Simulation summary

GeSiO4 [Cmmm] / r2SCAN (remark: without LO-TO splitting) / highest phonon wavenumber at q = 0 (without LO–TO splitting) 906 cm⁻¹
GaAl2As3 [P3m1, no. 156], (10-10) biaxial strain, ε = +1% / PET-MAD-S 1.6 (machine-learned potential) / average κL at 300 K 41.35 W/(m K) / lattice thermal conductivity perpendicular to the c axis at 300 K 45.46 W/(m K) / lattice contribution to the c-axis thermal conductivity at 300 K 33.13 W/(m K) / lattice thermal conductivity (κxx + κyy + κzz)/3 at 300 K with one isotope per element 41.92 W/(m K)